First-principles data

Crystal  Symmetry  Method  Enthalpy of formation [eV/atom]
AgPF4  P4/mmm  RPA@r²SCAN  -1.2